DFT results

Task: estimate the ωB97M-V//ωB97X-D3(BJ) result for e + SiH2(OH)2 → OH + SiH2(OH)+ + 2e (dissociative ionization, gas phase) (remark: not checked against measurements).
Answer: 0 K thermochemical limit for the reaction 12.79 eV